Within r²SCAN with half a core hole, an O atom (neighbours Ga at 1.84 Å (which has 4 O), Zn at 2.02 Å (4 O), In at 2.03 Å (4 O); 3.01 Å from the defect) at an O vacancy (charge 0; the missing O was bonded to 1 In and 2 Zn; nearest metals Zn at 1.7 Å, Zn at 1.7 Å, In at 2.5 Å, Ga at 3.6 Å and Zn at 3.6 Å) in a-InGaZnO4 obtained at a quenching rate of 270 K ps⁻¹ (broadened by 1 eV, energy scale aligned to the experimental peak of ZnO) (remark: not checked against measurements; a learned potential made the glass) is found to have an absolute height of the 1st of 5 peaks in the oxygen K-edge absorption spectrum of 0.47 Mb, a maximum cross-section σ_max of O K-edge absorption peak 2 of 5 of 1.33 Mb, an O K-edge XAS peak height (absolute cross section, 3rd of 5 peaks) of 0.73 Mb, an absolute height of the 4th of 5 oxygen K-edge XAS peaks of 0.67 Mb and an absolute height of the 5th of 5 oxygen K-edge XAS peaks of 0.57 Mb.
An O atom (of a hydroxyl; neighbours Ga at 1.97 Å (which has 4 O), In at 2.16 Å (5 O), Zn at 2.35 Å (5 O); H at 0.994 Å; 0.99 Å from the defect) at interstitial H (charge +1; as a hydroxyl; nearest metals Ga at 2.3 Å, In at 2.5 Å, Ga at 2.8 Å, In at 2.9 Å and Zn at 3.0 Å) in a-InGaZnO (In:Ga:Zn = 5:1:3) (broadened by 1 eV, energy scale aligned to the experimental peak of ZnO) was studied in r²SCAN with a full core hole (remark: not checked against measurements; a learned potential made the glass; includes a lasting rearrangement of the glass), where its absolute height of the 1st of 2 peaks in the oxygen K-edge absorption spectrum equals 1.31 Mb and its maximum cross-section σ_max of O K-edge absorption peak 2 of 2 equals 1.05 Mb.
An O atom (neighbours Zn at 2.01 Å (which has 5 O), In at 2.10 Å (6 O), In at 2.18 Å (6 O), In at 2.23 Å (6 O)) in amorphous In-Zn oxide (In:Zn = 2:1) (defect-free, quenched sample 4, 1 eV broadening, energy scale calibrated to ZnO's measured peak) was studied in LAK with a full core hole on r²SCAN geometries (remark: not checked against measurements; a learned potential made the glass), where its absolute height of the 1st of 2 peaks in the oxygen K-edge absorption spectrum equals 0.80 Mb and its maximum cross-section σ_max of O K-edge absorption peak 2 of 2 equals 0.95 Mb.
An O atom (neighbours Ga at 1.84 Å (which has 4 O), Ga at 2.03 Å (5 O), Ga at 2.16 Å (5 O), In at 2.25 Å (6 O)) in amorphous In-Ga-Zn oxide (In:Ga:Zn = 2:3:1) (defect-free, quenched sample 1, 1 eV broadening, energy scale calibrated to ZnO's measured peak) was studied in r²SCAN with a full core hole (remark: not checked against measurements; a learned potential made the glass), where its absolute height of the 1st of 3 peaks in the oxygen K-edge absorption spectrum equals 1.50 Mb, its maximum cross-section σ_max of O K-edge absorption peak 2 of 3 equals 0.87 Mb and its O K-edge XAS peak height (absolute cross section, 3rd of 3 peaks) equals 0.67 Mb.
An O atom (neighbours Zn at 1.95 Å (which has 4 O), Zn at 1.96 Å (4 O), Zn at 1.96 Å (4 O), Zn at 2.01 Å (4 O)) in amorphous InZnO_x (In/Zn = 1/5) (pristine, quenched model 4, 1 eV broadening, energies calibrated against the measured ZnO peak) was studied in LAK with a full core hole on r²SCAN geometries (remark: not checked against measurements; a learned potential made the glass), where its absolute height of the 1st of 3 peaks in the oxygen K-edge absorption spectrum equals 1.14 Mb, its maximum cross-section σ_max of O K-edge absorption peak 2 of 3 equals 0.46 Mb and its O K-edge XAS peak height (absolute cross section, 3rd of 3 peaks) equals 0.35 Mb.
An O atom (neighbours Ga at 1.95 Å (which has 6 O), Ga at 2.00 Å (5 O), Ga at 2.02 Å (5 O), In at 2.33 Å (6 O)) in amorphous InGaO_x (In/Ga = 1/1) (pristine, quenched model 5, 1 eV broadening, energies calibrated against the measured ZnO peak) was studied in r²SCAN with half a core hole (remark: not checked against measurements; a learned potential made the glass), where its absolute height of the 1st of 2 peaks in the oxygen K-edge absorption spectrum equals 1.17 Mb and its maximum cross-section σ_max of O K-edge absorption peak 2 of 2 equals 1.18 Mb.
Within r²SCAN with half a core hole, an O atom (of a hydroxyl; neighbours Zn at 2.00 Å (which has 4 O), In at 2.21 Å (5 O), In at 2.27 Å (6 O); H at 0.971 Å; 0.97 Å from the defect) at interstitial H (charge +1; as a hydroxyl; nearest metals Zn at 2.2 Å, Ga at 2.5 Å, In at 2.6 Å, In at 2.9 Å and In at 2.9 Å) in a-InGaZnO (In:Ga:Zn = 3:1:2) (broadened by 1 eV, energy scale aligned to the experimental peak of ZnO) (remark: not checked against measurements; a learned potential made the glass) is found to have an absolute height of the 1st of 2 peaks in the oxygen K-edge absorption spectrum of 1.28 Mb and a maximum cross-section σ_max of O K-edge absorption peak 2 of 2 of 0.96 Mb.
An O atom (neighbours Ga at 1.81 Å (which has 4 O), Zn at 1.92 Å (4 O), Zn at 1.94 Å (4 O)) in amorphous GaZnO_x (Ga/Zn = 1/2) (pristine, quenched model 1, 1 eV broadening, energies calibrated against the measured ZnO peak) was studied in r²SCAN with half a core hole (remark: not checked against measurements; a learned potential made the glass), where its absolute height of the 1st of 3 peaks in the oxygen K-edge absorption spectrum equals 0.92 Mb, its maximum cross-section σ_max of O K-edge absorption peak 2 of 3 equals 1.09 Mb and its O K-edge XAS peak height (absolute cross section, 3rd of 3 peaks) equals 0.80 Mb.
Within r²SCAN with a full core hole, an O atom (neighbours Ga at 2.05 Å (which has 5 O), In at 2.13 Å (4 O), Ga at 2.14 Å (6 O), In at 2.17 Å (6 O)) in amorphous InGaO_x (In/Ga = 1/2) (pristine, quenched model 1, 1 eV broadening, energies calibrated against the measured ZnO peak) (remark: not checked against measurements; a learned potential made the glass) is found to have an absolute height of the 1st of 2 peaks in the oxygen K-edge absorption spectrum of 0.93 Mb and a maximum cross-section σ_max of O K-edge absorption peak 2 of 2 of 0.91 Mb.
An O atom (neighbours Zn at 1.92 Å (which has 5 O), In at 2.14 Å (5 O), In at 2.28 Å (6 O), In at 2.44 Å (5 O)) in a-InGaZnO (In:Ga:Zn = 3:2:1) (pristine, quenched model 4, 1 eV broadening, energies calibrated against the measured ZnO peak) was studied in LAK with a full core hole on r²SCAN geometries (remark: not checked against measurements; a learned potential made the glass), where its absolute height of the 1st of 4 peaks in the oxygen K-edge absorption spectrum equals 1.06 Mb, its maximum cross-section σ_max of O K-edge absorption peak 2 of 4 equals 0.87 Mb, its O K-edge XAS peak height (absolute cross section, 3rd of 4 peaks) equals 0.50 Mb and its absolute height of the 4th of 4 oxygen K-edge XAS peaks equals 0.37 Mb.
An O atom (neighbours Zn at 1.95 Å (which has 4 O), In at 2.11 Å (6 O), In at 2.13 Å (5 O)) in amorphous In-Ga-Zn oxide (In:Ga:Zn = 1:3:6) (defect-free, quenched sample 7, 1 eV broadening, energy scale calibrated to ZnO's measured peak) was studied in LAK with a full core hole on r²SCAN geometries (remark: not checked against measurements; a learned potential made the glass), where its absolute height of the 1st of 3 peaks in the oxygen K-edge absorption spectrum equals 0.70 Mb, its maximum cross-section σ_max of O K-edge absorption peak 2 of 3 equals 0.85 Mb and its O K-edge XAS peak height (absolute cross section, 3rd of 3 peaks) equals 0.40 Mb.
Within r²SCAN with half a core hole, the mean spectrum of 8 random O atoms in a-InGaZnO (In:Ga:Zn = 2:1:1) (pristine, quenched model 8, 1 eV broadening, energies calibrated against the measured ZnO peak) (remark: not checked against measurements; a learned potential made the glass) is found to have an absolute height of the 1st of 2 peaks in the oxygen K-edge absorption spectrum of 0.97 Mb and a maximum cross-section σ_max of O K-edge absorption peak 2 of 2 of 0.92 Mb.
An O atom (neighbours Ga at 1.83 Å (which has 4 O), Ga at 1.90 Å (3 O), Zn at 1.99 Å (4 O); 3.01 Å from the defect) at an O vacancy (charge 0; the missing O was bonded to 2 Ga and 1 Zn; nearest metals Ga at 1.6 Å, Ga at 1.8 Å, Zn at 2.5 Å, Ga at 3.0 Å and Ga at 3.3 Å) in amorphous GaZnO_x (Ga/Zn = 5/1) (broadened by 1 eV, energy scale aligned to the experimental peak of ZnO) was studied in r²SCAN with a full core hole (remark: not checked against measurements; a learned potential made the glass), where its absolute height of the 1st of 3 peaks in the oxygen K-edge absorption spectrum equals 1.14 Mb, its maximum cross-section σ_max of O K-edge absorption peak 2 of 3 equals 0.62 Mb and its O K-edge XAS peak height (absolute cross section, 3rd of 3 peaks) equals 0.56 Mb.
Within r²SCAN with half a core hole, the mean spectrum of 8 random O atoms in amorphous In-Ga-Zn oxide (In:Ga:Zn = 5:1:6) (defect-free, quenched sample 7, 1 eV broadening, energy scale calibrated to ZnO's measured peak) (remark: not checked against measurements; a learned potential made the glass) is found to have an absolute height of the 1st of 2 peaks in the oxygen K-edge absorption spectrum of 0.97 Mb and a maximum cross-section σ_max of O K-edge absorption peak 2 of 2 of 0.94 Mb.
Within r²SCAN with a full core hole, an O atom (neighbours In at 2.03 Å (which has 4 O), In at 2.23 Å (5 O), In at 2.30 Å (6 O), In at 2.32 Å (6 O)) in amorphous In-Zn oxide (In:Zn = 1:1) (defect-free, quenched sample 6, 1 eV broadening, energy scale calibrated to ZnO's measured peak) (remark: not checked against measurements; a learned potential made the glass) is found to have an absolute height of the 1st of 4 peaks in the oxygen K-edge absorption spectrum of 0.70 Mb, a maximum cross-section σ_max of O K-edge absorption peak 2 of 4 of 0.77 Mb, an O K-edge XAS peak height (absolute cross section, 3rd of 4 peaks) of 0.59 Mb and an absolute height of the 4th of 4 oxygen K-edge XAS peaks of 0.37 Mb.
An O atom (neighbours Ga at 1.81 Å (which has 4 O), Ga at 1.92 Å (5 O), Zn at 1.94 Å (4 O)) in amorphous GaZnO_x (Ga/Zn = 1/1) (pristine, quenched model 3, 1 eV broadening, energies calibrated against the measured ZnO peak) was studied in LAK with a full core hole on r²SCAN geometries (remark: not checked against measurements; a learned potential made the glass), where its absolute height of the 1st of 3 peaks in the oxygen K-edge absorption spectrum equals 1.19 Mb, its maximum cross-section σ_max of O K-edge absorption peak 2 of 3 equals 0.84 Mb and its O K-edge XAS peak height (absolute cross section, 3rd of 3 peaks) equals 0.79 Mb.
Within LAK with a full core hole on r²SCAN geometries, an O atom (neighbours Zn at 1.94 Å (which has 4 O), Zn at 1.97 Å (5 O), Zn at 1.99 Å (4 O), Zn at 2.06 Å (4 O)) in amorphous GaZnO_x (Ga/Zn = 1/5) (pristine, quenched model 6, 1 eV broadening, energies calibrated against the measured ZnO peak) (remark: not checked against measurements; a learned potential made the glass) is found to have an absolute height of the 1st of 4 peaks in the oxygen K-edge absorption spectrum of 1.12 Mb, a maximum cross-section σ_max of O K-edge absorption peak 2 of 4 of 0.78 Mb, an O K-edge XAS peak height (absolute cross section, 3rd of 4 peaks) of 0.48 Mb and an absolute height of the 4th of 4 oxygen K-edge XAS peaks of 0.38 Mb.
The mean spectrum of 8 random O atoms in a-InGaZnO (In:Ga:Zn = 3:1:1) (pristine, quenched model 7, 1 eV broadening, energies calibrated against the measured ZnO peak) was studied in r²SCAN with half a core hole (remark: not checked against measurements; a learned potential made the glass), where its peak photoabsorption cross section in the single-peaked O K-edge spectrum equals 0.96 Mb.
An O atom (neighbours Zn at 2.06 Å (which has 5 O), In at 2.15 Å (5 O), In at 2.24 Å (6 O), In at 2.40 Å (5 O); 3.84 Å from the defect) at an O vacancy (charge 0; the missing O was bonded to 4 In; nearest metals In at 1.8 Å, In at 2.0 Å, In at 2.8 Å, In at 2.8 Å and In at 3.7 Å) in amorphous InZnO_x (In/Zn = 5/1) (broadened by 1 eV, energy scale aligned to the experimental peak of ZnO) was studied in r²SCAN with half a core hole (remark: not checked against measurements; a learned potential made the glass; the structure isn't a minimum in HSE06; it may ionize in a larger cell; includes a lasting rearrangement of the glass), where its absolute height of the 1st of 3 peaks in the oxygen K-edge absorption spectrum equals 0.90 Mb, its maximum cross-section σ_max of O K-edge absorption peak 2 of 3 equals 1.03 Mb and its O K-edge XAS peak height (absolute cross section, 3rd of 3 peaks) equals 0.95 Mb.
Within LAK with a full core hole on r²SCAN geometries, an O atom (neighbours Ga at 1.83 Å (which has 4 O), Zn at 1.86 Å (4 O), Zn at 1.95 Å (4 O)) in amorphous Ga-Zn oxide (Ga:Zn = 2:1) (defect-free, quenched sample 6, 1 eV broadening, energy scale calibrated to ZnO's measured peak) (remark: not checked against measurements; a learned potential made the glass) is found to have an absolute height of the 1st of 3 peaks in the oxygen K-edge absorption spectrum of 0.76 Mb, a maximum cross-section σ_max of O K-edge absorption peak 2 of 3 of 0.92 Mb and an O K-edge XAS peak height (absolute cross section, 3rd of 3 peaks) of 0.94 Mb.
An O atom (neighbours Ga at 1.98 Å (which has 5 O), Ga at 2.03 Å (5 O), In at 2.22 Å (6 O), In at 2.24 Å (6 O)) in amorphous InGaO_x (In/Ga = 3/1) (pristine, quenched model 7, 1 eV broadening, energies calibrated against the measured ZnO peak) was studied in r²SCAN with half a core hole (remark: not checked against measurements; a learned potential made the glass), where its absolute height of the 1st of 3 peaks in the oxygen K-edge absorption spectrum equals 1.21 Mb, its maximum cross-section σ_max of O K-edge absorption peak 2 of 3 equals 1.18 Mb and its O K-edge XAS peak height (absolute cross section, 3rd of 3 peaks) equals 0.81 Mb.
An O atom (neighbours Ga at 1.86 Å (which has 4 O), Ga at 1.94 Å (6 O), In at 2.13 Å (6 O)) in amorphous InGaO_x (In/Ga = 1/5) (pristine, quenched model 8, 1 eV broadening, energies calibrated against the measured ZnO peak) was studied in r²SCAN with a full core hole (remark: not checked against measurements; a learned potential made the glass), where its absolute height of the 1st of 3 peaks in the oxygen K-edge absorption spectrum equals 0.86 Mb, its maximum cross-section σ_max of O K-edge absorption peak 2 of 3 equals 1.21 Mb and its O K-edge XAS peak height (absolute cross section, 3rd of 3 peaks) equals 0.37 Mb.
Within LAK with a full core hole on r²SCAN geometries, an O atom (neighbours Zn at 1.91 Å (which has 4 O), Zn at 1.93 Å (4 O), Zn at 1.96 Å (4 O); 3.11 Å from the defect) at an O vacancy (charge +2; the missing O was bonded to 2 In and 2 Zn; nearest metals Zn at 1.8 Å, In at 2.6 Å, Zn at 2.6 Å, In at 2.7 Å and In at 3.4 Å) in a-InGaZnO (In:Ga:Zn = 2:1:3) (broadened by 1 eV, energy scale aligned to the experimental peak of ZnO) (remark: not checked against measurements; a learned potential made the glass; includes a lasting rearrangement of the glass) is found to have an absolute height of the 1st of 3 peaks in the oxygen K-edge absorption spectrum of 0.78 Mb, a maximum cross-section σ_max of O K-edge absorption peak 2 of 3 of 0.88 Mb and an O K-edge XAS peak height (absolute cross section, 3rd of 3 peaks) of 0.41 Mb.
An O atom (neighbours Ga at 1.89 Å (which has 4 O), In at 2.13 Å (5 O), In at 2.27 Å (5 O), In at 2.32 Å (5 O)) in a-InGaZnO (In:Ga:Zn = 2:2:1) (pristine, quenched model 7, 1 eV broadening, energies calibrated against the measured ZnO peak) was studied in r²SCAN with half a core hole (remark: not checked against measurements; a learned potential made the glass), where its absolute height of the 1st of 4 peaks in the oxygen K-edge absorption spectrum equals 1.25 Mb, its maximum cross-section σ_max of O K-edge absorption peak 2 of 4 equals 0.82 Mb, its O K-edge XAS peak height (absolute cross section, 3rd of 4 peaks) equals 0.82 Mb and its absolute height of the 4th of 4 oxygen K-edge XAS peaks equals 0.45 Mb.
Within LAK with a full core hole on r²SCAN geometries, an O atom (neighbours Ga at 1.82 Å (which has 4 O), Ga at 1.85 Å (4 O), In at 2.30 Å (4 O); 3.62 Å from the defect) at an O vacancy (charge 0; the missing O was bonded to 1 In and 3 Ga; nearest metals Ga at 1.4 Å, In at 2.0 Å, Ga at 2.3 Å, Ga at 2.6 Å and Ga at 3.5 Å) in a-InGaZnO (In:Ga:Zn = 1:2:1) (broadened by 1 eV, energy scale aligned to the experimental peak of ZnO) (remark: not checked against measurements; a learned potential made the glass) is found to have an absolute height of the 1st of 3 peaks in the oxygen K-edge absorption spectrum of 0.83 Mb, a maximum cross-section σ_max of O K-edge absorption peak 2 of 3 of 0.93 Mb and an O K-edge XAS peak height (absolute cross section, 3rd of 3 peaks) of 0.70 Mb.
Within r²SCAN with a full core hole, an O atom (neighbours Ga at 1.90 Å (which has 4 O), Zn at 1.96 Å (4 O), In at 2.13 Å (5 O), Zn at 2.14 Å (4 O); 2.1 Å from the defect) at an O vacancy (charge +2; the missing O was bonded to 1 Ga and 2 Zn; nearest metals Zn at 2.0 Å, Ga at 2.1 Å, Zn at 2.3 Å, In at 3.5 Å and Ga at 3.6 Å) in amorphous In-Ga-Zn oxide (In:Ga:Zn = 4:2:3) (1 eV broadening, energy scale calibrated to ZnO's measured peak) (remark: not checked against measurements; a learned potential made the glass) is found to have an absolute height of the 1st of 3 peaks in the oxygen K-edge absorption spectrum of 1.23 Mb, a maximum cross-section σ_max of O K-edge absorption peak 2 of 3 of 0.64 Mb and an O K-edge XAS peak height (absolute cross section, 3rd of 3 peaks) of 0.57 Mb.
An O atom (neighbours In at 2.05 Å (which has 5 O), In at 2.07 Å (5 O), In at 2.09 Å (6 O)) in amorphous-phase In2O3 (pristine, quenched model 6, 1 eV broadening, energies calibrated against the measured ZnO peak) was studied in LAK with a full core hole on r²SCAN geometries (remark: not checked against measurements; a learned potential made the glass), where its absolute height of the 1st of 3 peaks in the oxygen K-edge absorption spectrum equals 0.97 Mb, its maximum cross-section σ_max of O K-edge absorption peak 2 of 3 equals 0.71 Mb and its O K-edge XAS peak height (absolute cross section, 3rd of 3 peaks) equals 0.40 Mb.
An O atom (neighbours Zn at 1.89 Å (which has 3 O), Zn at 1.95 Å (4 O), Zn at 1.97 Å (5 O), In at 2.14 Å (5 O); 2.17 Å from the defect) at an O vacancy (charge 0; the missing O was bonded to 1 In and 3 Zn; nearest metals In at 1.7 Å, Zn at 1.8 Å, Zn at 2.1 Å, Zn at 2.5 Å and In at 3.3 Å) in amorphous InZnO_x (In/Zn = 1/3) (broadened by 1 eV, energy scale aligned to the experimental peak of ZnO) was studied in r²SCAN with a full core hole (remark: not checked against measurements; a learned potential made the glass; it may ionize in a larger cell), where its absolute height of the 1st of 3 peaks in the oxygen K-edge absorption spectrum equals 0.79 Mb, its maximum cross-section σ_max of O K-edge absorption peak 2 of 3 equals 0.64 Mb and its O K-edge XAS peak height (absolute cross section, 3rd of 3 peaks) equals 0.69 Mb.
Within r²SCAN with a full core hole, an O atom (neighbours Zn at 1.93 Å (which has 4 O), Zn at 1.98 Å (4 O), Zn at 1.99 Å (4 O), Zn at 2.00 Å (4 O)) in a-InGaZnO (In:Ga:Zn = 1:3:2) (pristine, quenched model 7, 1 eV broadening, energies calibrated against the measured ZnO peak) (remark: not checked against measurements; a learned potential made the glass) is found to have an absolute height of the 1st of 3 peaks in the oxygen K-edge absorption spectrum of 0.97 Mb, a maximum cross-section σ_max of O K-edge absorption peak 2 of 3 of 1.29 Mb and an O K-edge XAS peak height (absolute cross section, 3rd of 3 peaks) of 0.39 Mb.
An O atom (of a hydroxyl; neighbours In at 2.14 Å (which has 5 O), In at 2.20 Å (6 O); H at 0.977 Å; 0.98 Å from the defect) at interstitial H (charge +1; as a hydroxyl; nearest metals In at 2.6 Å, Ga at 2.7 Å, In at 2.7 Å, In at 3.3 Å and In at 3.4 Å) in a-InGaZnO (In:Ga:Zn = 10:1:1) (broadened by 1 eV, energy scale aligned to the experimental peak of ZnO) was studied in r²SCAN with half a core hole (remark: not checked against measurements; a learned potential made the glass; includes a lasting rearrangement of the glass), where its absolute height of the 1st of 3 peaks in the oxygen K-edge absorption spectrum equals 0.87 Mb, its maximum cross-section σ_max of O K-edge absorption peak 2 of 3 equals 1.38 Mb and its O K-edge XAS peak height (absolute cross section, 3rd of 3 peaks) equals 0.42 Mb.
Within r²SCAN with a full core hole, an O atom (neighbours In at 2.16 Å (which has 6 O), In at 2.16 Å (6 O), In at 2.23 Å (6 O), In at 2.24 Å (6 O)) in a-InGaZnO (In:Ga:Zn = 4:1:1) (pristine, quenched model 7, 1 eV broadening, energies calibrated against the measured ZnO peak) (remark: not checked against measurements; a learned potential made the glass) is found to have an absolute height of the 1st of 2 peaks in the oxygen K-edge absorption spectrum of 0.98 Mb and a maximum cross-section σ_max of O K-edge absorption peak 2 of 2 of 0.86 Mb.
Within r²SCAN with half a core hole, an O atom (of a hydroxyl; neighbours In at 2.12 Å (which has 6 O), In at 2.17 Å (6 O), In at 2.34 Å (6 O); H at 0.998 Å; 1.0 Å from the defect) at interstitial H (charge +1; as a hydroxyl; nearest metals In at 2.4 Å, In at 2.4 Å, In at 2.7 Å, Ga at 2.7 Å and Ga at 2.9 Å) in amorphous InGaO_x (In/Ga = 2/1) (broadened by 1 eV, energy scale aligned to the experimental peak of ZnO) (remark: not checked against measurements; a learned potential made the glass) is found to have an absolute height of the 1st of 3 peaks in the oxygen K-edge absorption spectrum of 0.78 Mb, a maximum cross-section σ_max of O K-edge absorption peak 2 of 3 of 1.43 Mb and an O K-edge XAS peak height (absolute cross section, 3rd of 3 peaks) of 0.52 Mb.